At the PBEsol level, monoclinic GeNiPdSi (space group Pm, No. 6) shows a mean radius of the first coordination shell around the palladium site of 2.592 Å.